Calculations on C6H5N2Cl (space group P-1, triclinic) with hybrid DFT (HSE06) yield a calculated E_g (direct) of 3.54 eV and a calculated band-gap energy (incl. SOC) of 3.50 eV.

Calculations on SrLaAuTe2S (space group Cmcm, orthorhombic) with r2SCAN+rVV10 yield a calculated E_g (direct) of 1.09 eV and a calculated band-gap energy (incl. SOC) of 0.93 eV.

With DFT (r2SCAN), we obtain for NaBa2Nb5O15 (space group P4bm) a calculated E_g (direct) of 3.07 eV. As measured, NaBa2Nb5O15 (Cmm2) has a smallest direct gap of 3.65 eV (single crystal, undoped polydomain crystal, grown from Na-poor composition, optical absorption).

Calculations on Rb2K2ZnBi2 (space group R-3m, rhombohedral) with r2SCAN+rVV10 yield a calculated E_g (direct) of 0.88 eV and a calculated band-gap energy (incl. SOC) of 0.47 eV.

With hybrid DFT (HSE06), we obtain for CsYbI3 (space group Pnma, orthorhombic) a calculated E_g (direct) of 3.51 eV, a calculated band-gap energy (incl. SOC) of 2.91 eV and a calculated spin-orbit-corrected direct band-gap energy of 2.91 eV.

With hybrid DFT (HSE06), we obtain for MFM-300(V) (C16H8O10V2) a calculated E_g (direct) of 3.14 eV.

With hybrid DFT (HSE06), we obtain for Na3UCl7 (space group P1, triclinic) a calculated E_g (direct) of 3.25 eV.

With hybrid DFT (HSE06), we obtain for PbZnTi2O6 (space group C2/c, monoclinic) a calculated E_g (direct) of 4.09 eV, a calculated band-gap energy (incl. SOC) of 3.83 eV and a calculated spin-orbit-corrected direct band-gap energy of 3.93 eV.

With hybrid DFT (HSE06), we obtain for Tl2MnU2Se6 (space group C2/m, monoclinic) a calculated E_g (direct) of 1.85 eV.

With r2SCAN+rVV10, we obtain for ordered Rb0.5K0.5BeCl3 (space group C2/c, monoclinic) a calculated E_g (direct) of 6.03 eV.

With hybrid DFT (HSE06), we obtain for RbK2Gd(AsO4)2 (space group P-3m1) a calculated E_g (direct) of 5.86 eV.

Calculations on RhSbP (space group P21/c, monoclinic) with hybrid DFT (HSE06) yield a calculated E_g (direct) of 0.84 eV, a calculated band-gap energy (incl. SOC) of 0.71 eV and a calculated spin-orbit-corrected direct band-gap energy of 0.76 eV.

Calculations on CaPuV2O8 (space group I-4m2, tetragonal) with DFT (r2SCAN) yield a calculated E_g (direct) of 1.65 eV and a calculated band-gap energy (incl. SOC) of 1.48 eV.

Calculations on CeGa3(BO3)4 (space group R32, rhombohedral) with r2SCAN+U yield a calculated E_g (direct) of 2.05 eV.

With hybrid DFT (HSE06), we obtain for K2LaTa5O15 (space group P4/mbm, tetragonal) a calculated E_g (direct) of 4.49 eV, a calculated band-gap energy (incl. SOC) of 4.06 eV and a calculated spin-orbit-corrected direct band-gap energy of 4.47 eV.

With hybrid DFT (HSE06), we obtain for SrMnSeO6 (space group P312, trigonal) a calculated E_g (direct) of 4.11 eV.

Calculations on AgAl5Se8 (space group P-42m, tetragonal) with hybrid DFT (HSE06) yield a calculated E_g (direct) of 2.56 eV and a calculated band-gap energy (incl. SOC) of 2.25 eV.

With hybrid DFT (HSE06), we obtain for Ba2BiPuO6 (space group C2/m, monoclinic) a calculated E_g (direct) of 2.41 eV.

With hybrid DFT (HSE06), we obtain for Ba5Al3F19 (space group I4/m) a calculated E_g (direct) of 9.30 eV and a calculated band-gap energy (incl. SOC) of 9.27 eV.

Calculations on CsK3As2O5 (space group Cm, monoclinic) with hybrid DFT (HSE06) yield a calculated E_g (direct) of 4.38 eV and a calculated band-gap energy (incl. SOC) of 4.33 eV.

Calculations on KAuCl2 (space group R-3m, rhombohedral) with hybrid DFT (HSE06) yield a calculated E_g (direct) of 4.77 eV, a calculated band-gap energy (incl. SOC) of 3.98 eV and a calculated spin-orbit-corrected direct band-gap energy of 4.54 eV.

With hybrid DFT (HSE06), we obtain for PbSnBr4 (space group P2/m) a calculated E_g (direct) of 2.92 eV, a calculated band-gap energy (incl. SOC) of 2.44 eV and a calculated spin-orbit-corrected direct band-gap energy of 2.61 eV.

With hybrid DFT (HSE06), we obtain for Mg2NiSbO6 (space group P21/m, monoclinic) a calculated E_g (direct) of 1.69 eV.

With r2SCAN+rVV10, we obtain for K2MgPa2Se6 (space group C2/m) a calculated E_g (direct) of 0.80 eV and a calculated band-gap energy (incl. SOC) of 0.60 eV.

Calculations on C11H11N3O6S (space group Cc, monoclinic) with hybrid DFT (HSE06) yield a calculated E_g (direct) of 2.84 eV and a calculated band-gap energy (incl. SOC) of 2.84 eV.

Calculations on CaCo2Si4O12 (space group C2) with hybrid DFT (HSE06) yield a calculated E_g (direct) of 2.84 eV.

Calculations on CuC5N2H5I (space group P-1, triclinic) with hybrid DFT (HSE06) yield a calculated E_g (direct) of 1.61 eV, a calculated band-gap energy (incl. SOC) of 1.50 eV and a calculated spin-orbit-corrected direct band-gap energy of 1.50 eV.

Calculations on Sr2Y4Cu2Fe2O13 (space group C2/c, monoclinic) with hybrid DFT (HSE06) yield a calculated E_g (direct) of 3.01 eV.

Calculations on Ca6NbO8 (space group Fm-3m, cubic) with hybrid DFT (HSE06) yield a calculated E_g (direct) of 1.70 eV.

With DFT (r2SCAN), we obtain for NaZn3F7 (space group C2/c, monoclinic) a calculated E_g (direct) of 3.53 eV.

Calculations on ordered Mg0.5Hg0.25Cd0.25S (space group I-42m, tetragonal) with GW (G₀W₀@r2SCAN) yield a calculated E_g (direct) of 3.07 eV, a VBM quasiparticle weight Z of 0.77, a CBM quasiparticle weight Z of 0.80, a calculated band-gap energy (incl. SOC) of 3.06 eV and a calculated spin-orbit-corrected direct band-gap energy of 3.06 eV.

With hybrid DFT (HSE06), we obtain for ZnAu2Br4 (space group I-42m, tetragonal) a calculated E_g (direct) of 1.89 eV, a calculated band-gap energy (incl. SOC) of 1.78 eV and a calculated spin-orbit-corrected direct band-gap energy of 1.78 eV.